r2SCAN+SOC gives Sr4Pt2Cd6Al7Ga (I-42m, no. 121) (remark: doubtful: it includes the strain energy of another functional's geometry) an energy of mixing from Sr2PtCd3Ga4 and Sr2PtCd3Al4 in the P-4m2 structure of -0.806 meV/atom.
MS1 gives Sr4Pt2Cd6AlGa7 (I-42m, no. 121) (remark: doubtful: it includes the strain energy of another functional's geometry) an energy of mixing from Sr2PtCd3Ga4 and Sr2PtCd3Al4 in the P-4m2 structure of 5.021 meV/atom.